Computed values

Formula & Symmetry & Method & Result \\
\hline
C12H10B2N2O2 & P21/c, #14 & HSE06 hybrid DFT & calculated direct gap E_g^dir 4.09 eV; calculated band gap including spin-orbit coupling 4.09 eV \\
C5H11NO2S & C2/c & r2SCAN+rVV10 & N 2p orbital occupancy per atom 3.9; occupied N 2p band center relative to the valence band maximum -7.78 eV; S 3p orbital occupancy per atom 4.0; occupied S 3p band center relative to the valence band maximum -2.28 eV \\
CuScSnTe3 & Pnma & r2SCAN+rVV10 & energy above hull (E_hull) 43 meV per atom; cohesive energy E_c 3.89 eV per atom; crystal density 6.39 g/cm3; SOC-corrected formation energy -0.659 eV per atom \\
Mo3Fe2NaO12 & P-1, #2 & r2SCAN+U & magnetization M 0.00 μ_B/atom \\
Mn5P4 & I4/m, #87 & r2SCAN meta-GGA & plasma energy ħω_p 2.19 eV; r.m.s. Fermi speed 2.23 ×10⁵ m/s; resistivity–mean free path product (ρλ) 26.3 ×10⁻¹⁶ Ω m²; ω_p,min 1.41 eV; largest intraband plasma frequency 3.23 eV; product of resistivity and electron mean free path along the most favourable axis 13.4 ×10⁻¹⁶ Ω m² \\
CdN2H6Br2 & C2/m, #12 & r2SCAN+rVV10 & Cd 4d orbital occupancy per atom 10; occupied Cd 4d band center relative to the valence band maximum -6.61 eV; N 2p orbital occupancy per atom 4.4; occupied N 2p band center relative to the valence band maximum -5.18 eV; H 1s orbital occupancy per atom 0.4; occupied H 1s band center relative to the valence band maximum -6.35 eV \\
W2CrK3O9 & P-3m1, #164 & r2SCAN+U & volume per atom 11.9 Å3/atom \\
Cu3YPb2Ba2O8 & P2221, #17 & r2SCAN+U & Ba 5p orbital occupancy per atom 5.9; occupied Ba 5p band center relative to the valence band maximum -11.29 eV; Pb 6s orbital occupancy per atom 1.7; occupied Pb 6s band center relative to the valence band maximum -6.33 eV; Pb 6p orbital occupancy per atom 1.3; occupied Pb 6p band center relative to the valence band maximum -2.90 eV \\
Y2LaK3Se6 & C2/m, #12 & r2SCAN+rVV10 & average Bader charge of K 0.80 e; average Bader charge of La 1.85 e; average Bader charge of Y 1.98 e; average Bader charge of Se -1.37 e \\
PuPaLi2Se4 & P2/m, #10 & r2SCAN meta-GGA & volume per atom 24.1 Å3/atom \\
HfMnTe4 & P2/m, #10 & r2SCAN+rVV10 & normalized volume derivative of the magnetic moment, (V/M)(dM/dV) 0.41; bulk modulus B 26.5 GPa \\
Zn6Au3Ca2 & P-62m, #189 & r2SCAN meta-GGA & interband ε_2 at 0.5 eV 155; interband ε_2 at 0.75 eV 80; interband ε_2 at 1 eV 48; interband ε_2 at 1.25 eV 29; interband ε_2 at 1.5 eV 24; interband ε_2 at 2 eV 14 \\